Calculated properties

## hydroxylated bixbyite In2O3(111), with 3.4 bridging OH per nm², reaction O-H* + WF6 → O-WF5* + HF (first ligand exchange), 1.78 nm² cell
r2SCAN+rVV10 results
remark: other bonds change too
transition-state interatomic distance of the H–F bond made in the reaction: 1.08 Å
transition-state interatomic distance of the W–O bond made in the reaction: 1.77 Å
d(O–H) at the TS (bond cleaved): 1.29 Å
d(W–F) at the TS (bond cleaved): 2.56 Å
lower bound on the TS imaginary frequency: 147 cm-1